Computed values

1. rhombohedral FeAlBi₂O₆ (R3), +1.5% uniaxial strain along [0001]: WC (remark: not the ground state) maximum local spin moment 3.704 μ_B, elastic strain energy 1.423 meV per atom, σ_uniaxial (tensile > 0) 2.464 GPa
2. orthorhombic WHfCo₂O₈ (Amm2): HSE (remark: not the ground state) maximum local spin moment 2.928 μ_B
3. Eu4Ag3InAs4 (P-6m2), at 1 GPa: DFT-LDA maximum local spin moment 6.560 μ_B
4. orthorhombic Fe₁₀ScSi₂ (Immm): GGA-PBE maximum local spin moment 2.370 μ_B
5. Ni3WO6 (R3): r²SCAN maximum local spin moment 1.660 μ_B
6. K2Fe2Ge2O7 (Cm): r²SCAN maximum local spin moment 3.660 μ_B
7. tetragonal Cr₂Sr₂BaO₆ (I4/mmm): r²SCAN maximum local spin moment 2.810 μ_B
8. orthorhombic Ga₃Cr₁₀GdC (Fmm2): PBE+U maximum local spin moment 6.910 μ_B